[binary-encounter-Bethe (BEB) theory on G0W0 levels//ωB97X-D3(BJ)] gaseous RhH(CO)4, name: tetracarbonylhydridorhodium (remark: not checked against measurements): total electron-impact ionization cross section at 70 eV = 17.7 Å², total electron-impact ionization cross section at 100 eV = 17.9 Å², total electron-impact ionization cross section at 200 eV = 15.2 Å², total electron-impact ionization cross section at 500 eV = 9.45 Å², total electron-impact ionization cross section at 1000 eV = 5.86 Å²
[binary-encounter-Bethe (BEB) theory on G0W0 levels//ωB97X-D3(BJ)] gaseous AlHI2, name: hydridodiiodoaluminium (remark: not checked against measurements): total electron-impact ionization cross section at 70 eV = 14.1 Å², total electron-impact ionization cross section at 100 eV = 12.7 Å², total electron-impact ionization cross section at 200 eV = 9.08 Å², total electron-impact ionization cross section at 500 eV = 4.91 Å², total electron-impact ionization cross section at 1000 eV = 2.88 Å²
[binary-encounter-Bethe (BEB) theory on G0W0 levels//ωB97X-D3(BJ)] gaseous CoH(CO)4, name: tetracarbonylhydridocobalt (remark: not checked against measurements): total electron-impact ionization cross section at 70 eV = 15.1 Å², total electron-impact ionization cross section at 100 eV = 15.8 Å², total electron-impact ionization cross section at 200 eV = 14.0 Å², total electron-impact ionization cross section at 500 eV = 9.14 Å², total electron-impact ionization cross section at 1000 eV = 5.80 Å²
[binary-encounter-Bethe (BEB) theory on G0W0 levels//ωB97X-D3(BJ)] gaseous Mn(CF3)(CO)4, name: tetracarbonyl(trifluoromethyl)manganese (remark: not checked against measurements): total electron-impact ionization cross section at 70 eV = 19.6 Å², total electron-impact ionization cross section at 100 eV = 20.6 Å², total electron-impact ionization cross section at 200 eV = 18.4 Å², total electron-impact ionization cross section at 500 eV = 11.9 Å², total electron-impact ionization cross section at 1000 eV = 7.54 Å²
[binary-encounter-Bethe (BEB) theory on G0W0 levels//ωB97X-D3(BJ)] gaseous CCl2Br, name: bromodichloromethyl radical (remark: not checked against measurements): total electron-impact ionization cross section at 70 eV = 12.7 Å², total electron-impact ionization cross section at 100 eV = 12.1 Å², total electron-impact ionization cross section at 200 eV = 9.30 Å², total electron-impact ionization cross section at 500 eV = 5.29 Å², total electron-impact ionization cross section at 1000 eV = 3.17 Å²
[binary-encounter-Bethe (BEB) theory on G0W0 levels//ωB97X-D3(BJ)] gaseous AlEt2Cl, name: chlorodiethylaluminium (remark: not checked against measurements): total electron-impact ionization cross section at 70 eV = 18.9 Å², total electron-impact ionization cross section at 100 eV = 18.0 Å², total electron-impact ionization cross section at 200 eV = 13.9 Å², total electron-impact ionization cross section at 500 eV = 7.92 Å², total electron-impact ionization cross section at 1000 eV = 4.74 Å²
[binary-encounter-Bethe (BEB) theory on G0W0 levels//ωB97X-D3(BJ)] gaseous SeMe(NHMe), name: methyl(methylamido)selenium (remark: not checked against measurements): total electron-impact ionization cross section at 70 eV = 13.5 Å², total electron-impact ionization cross section at 100 eV = 12.9 Å², total electron-impact ionization cross section at 200 eV = 9.93 Å², total electron-impact ionization cross section at 500 eV = 5.69 Å², total electron-impact ionization cross section at 1000 eV = 3.42 Å²
[binary-encounter-Bethe (BEB) theory on G0W0 levels//ωB97X-D3(BJ)] gaseous TaOCl2, name: dichlorooxotantalum (remark: not checked against measurements): total electron-impact ionization cross section at 70 eV = 12.5 Å², total electron-impact ionization cross section at 100 eV = 12.1 Å², total electron-impact ionization cross section at 200 eV = 9.68 Å², total electron-impact ionization cross section at 500 eV = 5.70 Å², total electron-impact ionization cross section at 1000 eV = 3.46 Å²
[binary-encounter-Bethe (BEB) theory on G0W0 levels//ωB97X-D3(BJ)] gaseous BCl(AsH3), name: (arsine)chloroboron (remark: not checked against measurements): total electron-impact ionization cross section at 70 eV = 10.9 Å², total electron-impact ionization cross section at 100 eV = 10.2 Å², total electron-impact ionization cross section at 200 eV = 7.59 Å², total electron-impact ionization cross section at 500 eV = 4.23 Å², total electron-impact ionization cross section at 1000 eV = 2.51 Å²
[binary-encounter-Bethe (BEB) theory on G0W0 levels//ωB97X-D3(BJ)] gaseous Fe(CO)5, name: pentacarbonyliron (remark: not checked against measurements): total electron-impact ionization cross section at 70 eV = 17.6 Å², total electron-impact ionization cross section at 100 eV = 18.3 Å², total electron-impact ionization cross section at 200 eV = 16.2 Å², total electron-impact ionization cross section at 500 eV = 10.4 Å², total electron-impact ionization cross section at 1000 eV = 6.57 Å²
[binary-encounter-Bethe (BEB) theory on G0W0 levels//ωB97X-D3(BJ)] gaseous Sb(CF3)2, name: bis(trifluoromethyl)antimony (remark: not checked against measurements): total electron-impact ionization cross section at 70 eV = 13.2 Å², total electron-impact ionization cross section at 100 eV = 13.8 Å², total electron-impact ionization cross section at 200 eV = 12.3 Å², total electron-impact ionization cross section at 500 eV = 7.93 Å², total electron-impact ionization cross section at 1000 eV = 5.01 Å²
[binary-encounter-Bethe (BEB) theory on G0W0 levels//ωB97X-D3(BJ)] gaseous Zn(tBu)2, name: bis(tert-butyl)zinc (remark: not checked against measurements): total electron-impact ionization cross section at 70 eV = 27.1 Å², total electron-impact ionization cross section at 100 eV = 26.4 Å², total electron-impact ionization cross section at 200 eV = 21.3 Å², total electron-impact ionization cross section at 500 eV = 12.8 Å², total electron-impact ionization cross section at 1000 eV = 7.88 Å²
[binary-encounter-Bethe (BEB) theory on G0W0 levels//ωB97X-D3(BJ)] gaseous Si(NH2)2, name: diamidosilicon (remark: not checked against measurements): total electron-impact ionization cross section at 70 eV = 9.29 Å², total electron-impact ionization cross section at 100 eV = 8.87 Å², total electron-impact ionization cross section at 200 eV = 6.88 Å², total electron-impact ionization cross section at 500 eV = 3.97 Å², total electron-impact ionization cross section at 1000 eV = 2.39 Å²
[binary-encounter-Bethe (BEB) theory on Hartree-Fock orbitals with an ωB97M-V threshold] gaseous TeCl(OSiMe3), name: chloro(trimethylsiloxo)tellurium (remark: not checked against measurements): total electron-impact ionization cross section at 70 eV = 20.4 Å², total electron-impact ionization cross section at 100 eV = 19.7 Å², total electron-impact ionization cross section at 200 eV = 15.3 Å², total electron-impact ionization cross section at 500 eV = 8.83 Å², total electron-impact ionization cross section at 1000 eV = 5.31 Å²
[binary-encounter-Bethe (BEB) theory on G0W0 levels//ωB97X-D3(BJ)] gaseous NiH(dmap), name: (1-dimethylamino-2-propoxo)hydridonickel (remark: not checked against measurements): total electron-impact ionization cross section at 70 eV = 21.2 Å², total electron-impact ionization cross section at 100 eV = 21.4 Å², total electron-impact ionization cross section at 200 eV = 18.1 Å², total electron-impact ionization cross section at 500 eV = 11.3 Å², total electron-impact ionization cross section at 1000 eV = 7.04 Å²
[binary-encounter-Bethe (BEB) theory on G0W0 levels//ωB97X-D3(BJ)] gaseous TeCl(OMe), name: chloro(methoxo)tellurium (remark: not checked against measurements): total electron-impact ionization cross section at 70 eV = 13.3 Å², total electron-impact ionization cross section at 100 eV = 12.7 Å², total electron-impact ionization cross section at 200 eV = 9.84 Å², total electron-impact ionization cross section at 500 eV = 5.66 Å², total electron-impact ionization cross section at 1000 eV = 3.40 Å²